Simulation summary

Formula	Space group	System	Theory	Surface energy [J m-2]
Sc$_3$MgIn$_2$	C2/m	(010)-oriented surface, outermost layer Sc$_3$MgIn$_2$, subsurface Sc$_3$MgIn$_2$	DFT (r2SCAN)	1.15